First-principles data

| Crystal | Case | Functional | Remark | Initial-state O 1s binding-energy shift (relative to its element's mean in the defect-free film) [eV] | Initial-state O 1s binding-energy shift (relative to the same atom without the defect) [eV] |
|---|---|---|---|---|---|
| amorphous In-Ga-Zn oxide (In:Ga:Zn = 1:3:2) | O atom (bonded to 1 In, 2 Ga and 1 Zn; 2.70 Å from the defect) at an O vacancy (charge 0; the missing O was bonded to 1 In and 2 Ga; nearest metals Ga at 1.6 Å, Ga at 1.8 Å, In at 2.5 Å, Ga at 3.0 Å and Zn at 3.2 Å) | r2SCAN meta-GGA | not checked against measurements; a learned potential made the glass; with the core hole its sign may differ | -0.01 | 0.14 |
| amorphous In-Ga-Zn-O (In:Ga:Zn = 1:3:6) | O atom (bonded to 2 Ga and 1 Zn; to 2 Ga and 2 Zn without the defect; 3.23 Å from the defect) at an O vacancy (charge +2; the missing O was bonded to 2 Ga and 2 Zn; nearest metals Zn at 2.1 Å, Ga at 2.5 Å, Zn at 2.5 Å, Ga at 3.3 Å and Ga at 3.3 Å) | r2SCAN meta-GGA | not checked against measurements; a learned potential made the glass; includes a lasting rearrangement of the glass; without the cell's charged background, about 0.2 eV higher per unit of positive charge; with the core hole its sign may differ | 0.35 | -0.70 |
| In-Ga-O in the amorphous phase (In:Ga at. ratio 3:1) | O atom (bonded to 2 In and 2 Ga; 2.44 Å from the defect) at an O vacancy holding two H (charge 0; as two H on metals; the missing O was bonded to 3 In and 1 Ga; nearest metals In at 2.1 Å, Ga at 2.2 Å, In at 2.3 Å, In at 2.4 Å and In at 3.3 Å) | r2SCAN meta-GGA | not checked against measurements; a learned potential made the glass; with the core hole its sign may differ | -0.01 | 0.07 |
| Ga-Zn-O in the amorphous phase (Ga:Zn at. ratio 2:1) | O atom (bonded to 3 Ga; 2.93 Å from the defect) at an O vacancy holding two H (charge +2; as one H on metal and a hydroxyl; the missing O was bonded to 2 Ga and 1 Zn; nearest metals Ga at 1.8 Å, Ga at 1.9 Å, Zn at 3.2 Å, Ga at 3.4 Å and Ga at 3.5 Å) | r2SCAN meta-GGA | not checked against measurements; a learned potential made the glass; without the cell's charged background, about 0.2 eV higher per unit of positive charge; with the core hole its sign may differ | 0.28 | 0.10 |
| amorphous In-Zn oxide (In:Zn = 1:2) | O atom (bonded to 2 In and 2 Zn; 2.98 Å from the defect) at interstitial H (charge -1; as H on metal; nearest metals In at 1.9 Å, Zn at 2.0 Å, In at 2.2 Å, In at 3.2 Å and In at 3.2 Å) | r2SCAN meta-GGA | not checked against measurements; a learned potential made the glass; usually not the lowest form at this charge; without the cell's charged background, about 0.2 eV higher per unit of positive charge; with the core hole its sign may differ | 0.34 | 0.02 |
| amorphous Ga-Zn oxide (Ga:Zn = 1:1) | O atom (bonded to 2 Ga and 1 Zn; 3.72 Å from the defect) at an O vacancy with one H 2.8 Å away (charge -1; as H on metal; the missing O was bonded to 2 Ga and 1 Zn; the metals nearest to the vacant site are Ga at 1.5 Å, Zn at 1.9 Å, Ga at 2.1 Å, Zn at 3.3 Å and Ga at 3.4 Å) | r2SCAN meta-GGA | not checked against measurements; a learned potential made the glass; metals trap two of the electrons; without the cell's charged background, about 0.2 eV higher per unit of positive charge; with the core hole its sign may differ | -0.63 | 0.12 |
| amorphous In-Ga-Zn oxide (In:Ga:Zn = 3:2:1) | O atom (bonded to 2 In and 2 Ga; 2.39 Å from the defect) at interstitial H (charge -1; as H on metal; nearest metals In at 1.8 Å, In at 1.9 Å, Zn at 3.0 Å, In at 3.2 Å and Ga at 3.2 Å) | r2SCAN meta-GGA | not checked against measurements; a learned potential made the glass; usually not the lowest form at this charge; includes a lasting rearrangement of the glass; without the cell's charged background, about 0.2 eV higher per unit of positive charge; with the core hole its sign may differ | 0.34 | -0.26 |
| a-In2O3 | O atom (neighbours In at 2.08 Å (which has 5 O), In at 2.20 Å (6 O), In at 2.29 Å (5 O), In at 2.45 Å (6 O); 2.32 Å from the defect) at an O vacancy (charge +2; the missing O was bonded to 4 In; nearest metals In at 2.5 Å, In at 2.5 Å, In at 2.5 Å, In at 2.7 Å and In at 3.5 Å) | r2SCAN meta-GGA | not checked against measurements; a learned potential made the glass; without the cell's charged background, about 0.2 eV higher per unit of positive charge; with the core hole its sign may differ | 0.25 | 0.76 |
| In-Ga-O in the amorphous phase (In:Ga at. ratio 1:5) | O atom (neighbours Ga at 1.86 Å (which has 4 O), Ga at 1.89 Å (3 O), In at 2.13 Å (6 O); 2.42 Å from the defect) at an O vacancy holding one H (charge -1; as H on metal; the missing O was bonded to 1 In and 2 Ga; nearest metals Ga at 1.4 Å, Ga at 1.6 Å, In at 2.4 Å, Ga at 2.9 Å and Ga at 3.4 Å) | r2SCAN meta-GGA | not checked against measurements; a learned potential made the glass; metals trap two of the electrons, and in HSE06 such forms are almost never as stable as charge +1; without the cell's charged background, about 0.2 eV higher per unit of positive charge; with the core hole its sign may differ | -0.63 | -0.34 |
| amorphous In-Ga-Zn oxide (In:Ga:Zn = 1:4:1) | O atom (bonded to 3 Ga; 2.66 Å from the defect) at interstitial H (charge -1; as H on metal; nearest metals In at 1.8 Å, Ga at 2.2 Å, Ga at 2.5 Å, Ga at 2.7 Å and In at 2.8 Å) | r2SCAN meta-GGA | not checked against measurements; a learned potential made the glass; usually not the lowest form at this charge; includes a lasting rearrangement of the glass; without the cell's charged background, about 0.2 eV higher per unit of positive charge; with the core hole its sign may differ | 0.41 | 0.07 |
| amorphous In-Ga-Zn-O (In:Ga:Zn = 5:1:6) | O atom (bonded to 1 In, 1 Ga and 2 Zn; to 1 In and 3 Zn without the defect; 3.43 Å from the defect) at an O vacancy (charge 0; the missing O was bonded to 4 Zn; nearest metals Zn at 1.6 Å, Zn at 1.6 Å, Zn at 1.7 Å, Zn at 2.1 Å and Ga at 3.5 Å) | r2SCAN meta-GGA | not checked against measurements; a learned potential made the glass; with the core hole its sign may differ | -0.46 | 0.16 |
| In-Zn-O in the amorphous phase (In:Zn at. ratio 5:1) | O atom (bonded to 4 In; 2.68 Å from the defect) at interstitial H (charge +1; as a hydroxyl; nearest metals In at 2.6 Å, In at 2.8 Å, In at 2.9 Å, In at 2.9 Å and In at 3.1 Å) | r2SCAN meta-GGA | not checked against measurements; a learned potential made the glass; without the cell's charged background, about 0.2 eV higher per unit of positive charge; with the core hole its sign may differ | -0.02 | -0.04 |
| amorphous In-Ga-Zn oxide (In:Ga:Zn = 2:3:1) | O atom (bonded to 1 In, 1 Ga and 2 Zn; 2.99 Å from the defect) at an O vacancy with one H 3.0 Å away (charge -1; as H on metal; the missing O was bonded to 2 Ga and 1 Zn; the metals nearest to the vacant site are Zn at 1.8 Å, In at 2.0 Å, In at 2.5 Å, Ga at 3.3 Å and Ga at 3.5 Å) | r2SCAN meta-GGA | not checked against measurements; a learned potential made the glass; metals trap two of the electrons, and in HSE06 such forms are almost never as stable as charge +1; includes a lasting rearrangement of the glass; without the cell's charged background, about 0.2 eV higher per unit of positive charge; with the core hole its sign may differ | 0.17 | 0.18 |
| Ga-Zn-O in the amorphous phase (Ga:Zn at. ratio 5:1) | O atom (bonded to 2 Ga and 1 Zn; 2.75 Å from the defect) at an O vacancy holding two H (charge 0; as two H on metals; the missing O was bonded to 3 Ga; nearest metals Ga at 1.7 Å, Ga at 1.9 Å, Ga at 2.0 Å, Ga at 3.2 Å and Zn at 3.2 Å) | r2SCAN meta-GGA | not checked against measurements; a learned potential made the glass; includes a lasting rearrangement of the glass; with the core hole its sign may differ | 0.05 | -0.01 |
| In-Ga-O in the amorphous phase (In:Ga at. ratio 1:2) | O atom (bonded to 3 In and 1 Ga; 3.06 Å from the defect) at interstitial H (charge +1; as a hydroxyl; nearest metals Ga at 2.5 Å, In at 2.6 Å, Ga at 2.7 Å, Ga at 2.8 Å and In at 3.2 Å) | r2SCAN meta-GGA | not checked against measurements; a learned potential made the glass; without the cell's charged background, about 0.2 eV higher per unit of positive charge; with the core hole its sign may differ | 0.32 | 0.14 |
| amorphous In-Ga-Zn oxide (In:Ga:Zn = 2:1:3) | O atom (bonded to 3 In and 1 Zn; 3.00 Å from the defect) at an O vacancy with one H 2.6 Å away (charge -1; as H on metal; the missing O was bonded to 3 In and 1 Zn; the metals nearest to the vacant site are In at 1.8 Å, Zn at 2.3 Å, In at 2.3 Å, In at 2.6 Å and Zn at 2.8 Å) | r2SCAN meta-GGA | not checked against measurements; a learned potential made the glass; it may ionize in a larger cell; metals trap two of the electrons, and in HSE06 such forms are almost never as stable as charge +1; without the cell's charged background, about 0.2 eV higher per unit of positive charge; with the core hole its sign may differ | -0.12 | -0.41 |